Task: estimate the PBE0-D3(BJ) result for the gas-phase reaction VCl3(OSiMe3) → VCl3 + OSiMe3.
Answer: reactant V-O distance to the leaving group 1.695 Å, summed Wiberg-Mayer bond order to the departing ligand 1.19, reciprocal of the compliance constant of the bond that breaks 486 N/m, net Bader charge on the leaving group in the reactant -0.39 e and De to unrelaxed fragments 424 kJ mol⁻¹